SrCaNI [No. 164], -1% (0001) biaxial strain / DFT (PBEsol) (remark: without LO-TO splitting) / highest zone-center phonon: 448 cm-1
Ca3BAsO3 [No. 194] / DFT (PBEsol) (remark: without LO-TO splitting) / highest zone-center phonon: 1280 cm-1
Cd4Bi2O [I4/mmm] / HSEsol / computed band gap: 0.00 eV
TlCdPCl6 [No. 149] / MACE-MPA-0 (machine-learned potential) / lowest optical phonon at the zone centre (negative if imaginary): -43.41 cm⁻¹
Mo2Ru3Ag2Rh [No. 38] / DFT (PBEsol) / formation energy: 0.24 eV/atom
AuAg [No. 129] / HSEsol (remark: doubtful: the k-mesh, or the interpolation on it, may be too coarse) / density of states within about 0.2 eV of the Fermi level: 0.196 states/eV per atom / mean Fermi velocity: 14.11 10⁵ m/s
ordered Cd1.5Zn0.5SnO3 [No. 5] / DFT (PBEsol) (remark: without LO-TO splitting) / highest zone-center phonon: 540 cm-1
CsIrO2 [No. 164] / r2SCAN meta-GGA / static dielectric constant: 13.8
ordered ZnSi0.5Ge0.5P0.5As1.5 [No. 1] / PET-OMat-S (machine-learned potential) / formation energy: -0.19 eV/atom
PdAs2 [Pnnm] / r2SCAN+rVV10 / formation energy: -0.34 eV/atom
Sr2Pd3In [R-3m] / DFT (PBEsol) / elastic constant C33: 153.4 GPa / elastic constant C44: 21.56 GPa / Poisson's ratio (Hill average): 0.326 / longitudinal speed of sound in a polycrystal: 3.919 km/s / transverse speed of sound in a polycrystal: 1.990 km/s / elastic Debye temperature: 239.9 K
AgAuSn [No. 216] / DFT (PBEsol) / formation energy: -0.08 eV/atom
Ga3AlSb2As2 [Pmm2] / r2SCAN meta-GGA / volume: 25.8 Å³/atom
Ra2YBiO6 [No. 12] / r2SCAN meta-GGA / static dielectric constant: 23.4
ordered Sc0.25Al0.5Ga0.25N [No. 25] / DFT (PBEsol) (remark: doubtful) / hole mass (harmonic mean over directions): 0.904 m_e
Mo3PtGeSi3 [No. 99] / DFT (PBEsol) / density of states within about 0.2 eV of the Fermi level: 0.715 states/eV per atom
LaAu2Pb2 [No. 139] / MACE-MPA-0 (machine-learned potential) (remark: doubtful: it relaxed to a cell whose proportions differ from the given one's by over 8%) / lowest optical phonon at the zone centre (negative if imaginary): -40.87 cm⁻¹
Cs2Li2TiTe4 [C222] / DFT (PBEsol) / transverse speed of sound in a polycrystal: 1.426 km/s / elastic Debye temperature: 143.8 K
BeHgZnSe3 [No. 44] / DFT (PBEsol) / transverse speed of sound in a polycrystal: 2.044 km/s / elastic Debye temperature: 242.0 K
ordered TiPtGe0.5Si0.5 [No. 115], biaxially strained by +2.4% in the (001) plane, cell otherwise fixed / r2SCAN meta-GGA / mean distance to the nearest neighbour: 2.592 Å / shortest distance from Ge to its first shell of neighbours: 2.625 Å / longest distance from Ge to its first shell of neighbours: 2.625 Å
ordered Si0.5Ge0.5 [No. 156] / HSE06 hybrid DFT / computed smallest direct gap: 1.334 eV
YCuSe2 [No. 10], keeping the YCuS2 lattice / HSE06 hybrid DFT / computed band gap: 1.15 eV
HfZrNiS4 [No. 8] / N12 / transverse speed of sound in a polycrystal: 2.766 km/s / elastic Debye temperature: 347.4 K
MnSb2 [Pnnm] / HSE06 hybrid DFT (remark: doubtful: it relaxed to a cell whose proportions differ from the given one's by over 8%) / formation energy: -0.11 eV/atom
TaWV4 [No. 65] / r2SCAN meta-GGA / density of states within about 0.2 eV of the Fermi level: 1.357 states/eV per atom / shear modulus (Hill average): 43.57 GPa / Young's modulus (Hill average): 122.4 GPa / Poisson's ratio (Hill average): 0.404 / longitudinal speed of sound in a polycrystal: 4.987 km/s / transverse speed of sound in a polycrystal: 2.000 km/s
Pt5ZnSe [No. 123] / DFT (PBEsol) / resistivity at 300 K: 37.7 μΩ cm
KICl [Cm] / AM05 (remark: doubtful) / hole mass (harmonic mean over directions): 1.394 m_e
ScZn5 [F-43m], on the lattice of ScCu5 / PET-OMat-S (machine-learned potential) / lowest optical phonon at the zone centre (negative if imaginary): 86.36 cm⁻¹
Hf4PtPd [No. 123], under uniaxial strain of +2.4% in the [001] direction / TM (remark: doubtful) / energy relative to the unstrained cell: 2.951 meV/atom
ordered AlP0.5As0.25Sb0.25 [No. 82] / PBEsol+D3 / hole mass (harmonic mean over directions): 0.276 m_e
ordered ScOI0.75Br0.25 [No. 8] / r2SCAN+D3(BJ) (remark: doubtful) / hole mass (harmonic mean over directions): 0.696 m_e
Cs2NaAlH6 [No. 225] / DFT-LDA / computed band gap: 2.06 eV